Compound  Method  Remark  log10 of the forward rate constant in s⁻¹ at 200 °C  log10 of the forward rate constant in s⁻¹ at 300 °C  log10 of the forward rate constant in s⁻¹ at 400 °C  log10 of the reverse rate constant in s⁻¹ at 300 °C, per site at unit coverages
bond scission of adsorbed AlHCl2 that gives AlHCl* and Cl* on iridium (111)  harmonic transition-state theory on rev-vdW-DF2  this method missed its lab check on barriers; a bond is so stretched that an adsorbate may be little more than its pieces  9.2  9.8  10.3  10.2
formation of MoNCl3* and HCl* from Mo(HCl)NCl3* on the Mo/N-terminated (001) facet of β-phase Mo2N  harmonic transition-state theory on r2SCAN+rVV10//rev-vdW-DF2  the same calculation in rev-vdW-DF2 missed its lab check on barriers; only an estimate, as no saddle converged  9.8  10.3  10.7  6.4